Computed values

Within r2SCAN with spin–orbit coupling + Boltzmann transport with a constant mean free path, CaTl₃ in Pm-3m, No. 221 (r2SCAN structure) (remark: the same calculation in r2SCAN missed its lab check) is found to have an apparent carrier density from the size of the mean Hall coefficient at 295 K of 2.51 ×10²² cm⁻³ and a Hall mobility at 295 K per nm of mean free path of 1.56 cm²/(V s). Within LAK on r2SCAN geometries, a Zn atom (bonded to 5 O; 3.78 Å from the defect) at interstitial H (charge -1; as H on metal; nearest metals Zn at 1.7 Å, Zn at 1.8 Å, Zn at 2.2 Å, Zn at 2.7 Å and Zn at 2.9 Å) in amorphous indium gallium zinc oxide with an atomic ratio of In:Ga:Zn = 1:1:4 (remark: such values missed their lab check; a learned potential made the glass; usually not the lowest form at this charge) is found to have a quadrupole coupling C_Q of ⁶⁷Zn of 27.9 MHz. Within rev-vdW-DF2, cyclo[CCHCH₂CHCHCHCHCH]/θ-CuAl₂(001) (Al-terminated) is found to have a net Bader charge on the adsorbate of -2.60 e, a work function change on adsorption (one adsorbate per 1.46 nm²) of 0.04 eV and a highest harmonic wavenumber of the adsorbate of 3031 cm-1. Within RPBE, interstitial O at the coincidence interface of RhAl(110) with O-terminated α-quartz SiO2(0001) (one solute atom per 1.25 nm², matched at 10:6 surface cells, rotated by 0°, SiO2 strained by 0.9% and -1.1%) (remark: the same calculation in r2SCAN missed its lab check; an idealized interface, with no sites tried inside the SiO2; the partner has distorted; the conductor would break within itself first; the fracture surfaces are metastable; the bare oxygen-rich face may have a lower form) is found to have a Rice-Wang change in the work of separation per solute atom (negative if embrittling) (solute on the RhAl fracture surface) of -1.17 eV. Within r2SCAN on r2SCAN+rVV10 geometries, the reaction Si-H + H2O → Si-OH + H2 of one molecule with one Si-H bond in hydrogenated amorphous silicon carbide (SiC:H) with 42% H (modelled as Si40C44H60) (at the bond with the lowest transition state found) (remark: barely checked against measurements; the glass is a bond-switching model; probably about 0.2 eV too low, to judge by coupled cluster on molecules) is found to have an activation barrier (from the molecule's lowest state beside the bond) of 1.44 eV. HfCl4 adsorbed on a full inhibitor layer of butylphosphonic acid (bound by BuPO3H2 + OH* → PC4H10O3* + H2O; 5.6 per nm²) on Cu₂O(100) with 5.6 bridging OH per 100 Å² (model for the native oxide on copper) (1.43 nm² cell) was studied in rev-vdW-DF2//r2SCAN+rVV10 (remark: not checked against measurements), where its molecular adsorption energy (negative if bound) equals -0.27 eV. gaseous MoSCl2 (name: dichlorosulfidomolybdenum) was studied in binary-encounter-Bethe (BEB) theory on Hartree-Fock orbitals with an ωB97M-V threshold (remark: not checked against measurements; Hartree-Fock's electronic state may differ from DFT's), where its total electron-impact ionization cross section at 10 eV equals 0.0635 Å², its total electron-impact ionization cross section at 12 eV equals 0.283 Å², its total electron-impact ionization cross section at 15 eV equals 1.79 Å², its total electron-impact ionization cross section at 20 eV equals 5.27 Å², its total electron-impact ionization cross section at 30 eV equals 9.57 Å² and its total electron-impact ionization cross section at 50 eV equals 12.9 Å². Sb (single atom) / free-standing pristine 1L GaS (where it lands) was studied in r2SCAN+rVV10, where its Bader charge of Sb equals 0.04 e, its Hirshfeld moment of Sb equals 2.79 μB, its net spin moment equals 3 μB and its shortest Sb-S distance equals 3.82 Å. An O atom (neighbours Zn at 2.00 Å (which has 4 O), Zn at 2.06 Å (5 O), In at 2.12 Å (6 O), In at 2.36 Å (6 O)) in amorphous InZnO_x (In/Zn = 1/1) (defect-free, quenched sample 1, 1 eV broadening, energy scale calibrated to ZnO's measured peak) was studied in r2SCAN with a full core hole (remark: such values missed their lab check; a learned potential made the glass), where its onset of the O K-edge absorption (where the cross-section reaches 0.25 Mb) equals 531.78 eV, its centroid of the O K-edge absorption (over 528 to 548 eV) equals 538.26 eV, its peak energy of the O K-edge absorption (1st of 2 peaks) equals 534.2 eV and its peak energy of the O K-edge absorption (2nd of 2 peaks) equals 536.4 eV. the gas-phase dissociative ionization e⁻ + SiF(OH) → Si(OH)⁺ + F + 2 e⁻ was studied in ωB97M-V//ωB97X-D3(BJ) (remark: not checked against measurements), where its thermochemical threshold energy at 0 K equals 13.02 eV. The etch step (*O)SiF3 + HCl(g) → *OH + SiClF3(g) (HCl breaking the last Si-O back bond; once the site has reacted with 1 HF) on amorphous SiO₂ with 4.1 × 10¹⁴ F atoms/cm² (at the Si that starts bonded to F at 1.56, F at 1.57, F at 1.57 and O at 1.61 Å, whose 1.61 Å bond breaks, 1.45 nm² cell) was studied in rev-vdW-DF2//r2SCAN+rVV10 (remark: r2SCAN+rVV10 missed its lab check on barriers; one patch of a glass that a learned potential made; one site of one small amorphous model; the surface is metastable, as it has a lower form), where its activation barrier (from the adsorbed state) equals 1.21 eV, its transition-state energy (relative to the separated reactants) equals 1.05 eV and its reverse barrier (from the adsorbed products) equals 1.15 eV. Within optB88-vdW//rev-vdW-DF2, Hf/N-terminated HfN(100) with an adlayer of H atoms (1.03 nm² cell) (remark: not checked against measurements; the program warned about an electronic state) is found to have a mean formation energy per adsorbate (17.5 per nm², against H2(g)) of -0.26 eV, a mean formation energy per adsorbate (19.5 per nm², against H2(g)) of -0.24 eV and a mean formation energy per adsorbate (23.4 per nm², against H2(g)) of -0.15 eV. Within HSE06 + one-dimensional multiphonon theory, a Nb atom occupying a Ga lattice site (Nb_{Ga}) in wurtzite GaN in P6₃mc, No. 186 (net spin 0 μB at charge +2 and 1 μB at charge +1) (remark: from an extrapolated curve; other routes probably dominate; such values missed their lab check badly, and real capture can be far faster) is found to have a direct multiphonon capture cross-section at 300 K (electron capture at charge +2) of 3.6e-17 cm², a direct multiphonon capture cross-section at 150 K (electron capture at charge +2) of 6.9e-17 cm², a direct multiphonon capture cross-section at 450 K (electron capture at charge +2) of 2.4e-17 cm², a direct multiphonon capture coefficient at 300 K (electron capture at charge +2) of 9.3e-10 cm³/s and an activation energy of the capture cross-section near 300 K (electron capture at charge +2) of -0.02 eV. An In atom (bonded to 5 O; to 6 O without the defect; 2.42 Å from the defect) at an O vacancy (charge +2; the missing O was bonded to 2 In, 1 Ga and 1 Zn; nearest metals Zn at 2.0 Å, In at 2.4 Å, Ga at 2.6 Å, In at 2.8 Å and Zn at 3.2 Å) in amorphous InGaZnO₄ cooled from the melt at 3 K/ps was studied in HSE06 on r2SCAN geometries (remark: such values missed their lab check, which had only other elements; a learned potential made the glass), where its quadrupole coupling C_Q of ¹¹⁵In equals 275 MHz. The reaction C4H12NOSi* + H2O → C4H13NOSi + OH* at a full inhibitor layer of bis(dimethylamino)dimethylsilane (bound by SiMe2(NMe2)2 + H* → SiC4H12N* + C2H7N; 2.3 per nm²) on hydroxylated monoclinic ZrO2(-111), with 4.5 bridging OH per nm² (1.33 nm² cell) was studied in HSE06-D3(BJ)//r2SCAN+rVV10 (remark: r2SCAN+rVV10 missed its lab check on layers' densities and losses; a higher saddle may lie on the way), where its activation barrier (from the adsorbed state) equals 1.57 eV and its transition-state energy (relative to the separated reactants) equals 0.63 eV. Within transition-state theory on r2SCAN+rVV10, the reaction N-H* + HfCp(NMe2)3 → N-Hf(C5H5)(NMe2)2* + HNMe2 (HfCp(NMe2)3 = (cyclopentadienyl)tris(dimethylamido)hafnium) at a full inhibitor layer of butylamine (bound by BuNH2 → C4H11N*; 1.7 per nm²), less one molecule per cell, on amorphous Si3N4 with 4.3 NH2 and 4.3 NH per nm² (1.16 nm² cell, gas at 10 Pa) (remark: not checked against measurements; its edge-sharing tetrahedra may be unusually reactive; one patch of a glass that a learned potential made; the slab has a lower form; with estimated vibrations) is found to have a log10 of the prefactor of the reaction from the adsorbed state in s⁻¹ (250 °C) of 10.4 and a log10 of the rate constant of the reaction from the adsorbed state in s⁻¹ (250 °C) of 1.5. Within CCSD(T)//PBE0-D3(BJ), the gas-phase reaction Sc(MeCp)3 → Sc(cyclo[C(CH2)CHCHCHCH])(MeCp) + MeCpH (MeCpH: 1-methylcyclopentadiene) (remark: not checked against measurements) is found to have a reaction enthalpy at 298 K of 200.3 kJ/mol. gaseous RuO2H2 (name: dihydridodioxoruthenium) was studied in r2SCAN-D4//ωB97X-D3(BJ) (remark: not checked against measurements), where its adiabatic ionization energy (the cation is rearranged) equals 10.15 eV, its vertical electron affinity equals 1.37 eV, its adiabatic electron affinity equals 2.00 eV and its anion vertical detachment energy equals 2.19 eV. Within a mean-field microkinetic model on r2SCAN+rVV10//rev-vdW-DF2 (worse than guessing on published processes), thermal ALD of IrSi on Si-terminated IrSi(011) (axes b < a < c) from Ir(C2H4)2Cp, then SiCl4, then H2 (doses: 10 Pa for 2 s then 100 Pa for 10 s then 100 Pa for 10 s, with 5 s purges) (remark: this model missed its lab check; growth from the precursor alone may be false; the model has no sink for the precursor's carbon, so any that stays limits growth; no sign that the precursor is stable) is found to have a highest temperature of the ALD window (scanned from 50 to 400 °C) of 400 °C. Within r2SCAN on r2SCAN+rVV10 geometries, intact adsorbed SiH2(NHtBu)2 on hydroxylated monoclinic HfO₂(-111) surface (2.3 terminal OH/nm², 2.3 bridging OH/nm²) (coverage 0.76 per nm²) is found to have a shift of the vacuum level by the adsorbate (relative to the adsorbate-free surface) of -0.44 eV. Within DFT-r2SCAN, interstitial C near the SiO₂/4H-SiC interfaces on both polar faces (6.8 Å into the 4H-SiC from interface 1, the Si face, (0001), of 4H-SiC against SiO2, bonded to 1 C + 2 Si at charge +2, bonded to 1 C + 3 Si at charge -2, Fermi level at the VBM of 4H-SiC, against graphite) (remark: one site in one model; a lower state of another sort isn't counted; not checked against measurements) is found to have a formation energy (charge +2) of 4.51 eV. the third transition state in the aqueous cleavage of the Si-O bond of SiF3-OSi(OH)3 (a cluster model of SiO2) by water (helped by H2PO4⁻) (3 further explicit waters, etchant at 1 mol/L, associative path; at this point: H transfer) was studied in ωB97M-V/SMD//B3LYP-D4, where its Si-O Wiberg bond order (bond to the leaving group) equals 0.43, its intrinsic atomic orbital charge on the central Si equals 2.02 e and its intrinsic atomic orbital charge on the leaving O equals -0.90 e. rocksalt-structured GaN with 4.17% of its cation sites taken by Zn and 2.08% by Ta (stress-free, one quasi-random Ga45Zn2TaN48 cell) was studied in r2SCAN+rVV10, where its effective coordination number of N equals 5.9 and its mean bond length of N equals 2.108 Å. the reaction Al(CH3CH(CH2)CH3)3(g) + Ru(EtCp)2(g) → RuAl(s) + 2 cyclo[C(CHCH3)CHCHCHCH](g) + 3/2 CH3CH(CH3)CH3(g) + 3/2 CH3C(CH2)CH3(g) + H2(g) was studied in rev-vdW-DF2 (remark: this method missed its lab check, putting depositions too far uphill), where its electronic reaction energy equals 1.15 eV, its reaction free energy with each gas at 1 bar (200 °C) equals -2.27 eV, its reaction free energy with each gas at 1 bar (300 °C) equals -2.90 eV and its reaction free energy with each gas at 1 bar (400 °C) equals -3.53 eV.